DFT results

## restructured amorphous Si3N4 surface with F and NH, at a HF coverage of 1.7 nm⁻², 1.16 nm² surface cell
r2SCAN+rVV10 results
remark: a rebuilt layer, which a real surface needn't reach; from a provisional projection; one patch of a glass that a learned potential made
mean ICOHP of the intact back bonds to Si before the modification (surface N bonded to 1 H of the added atoms): -7.90 eV
mean ICOHP of the intact back bonds to Si after the modification (surface N bonded to 1 H of the added atoms): -8.38 eV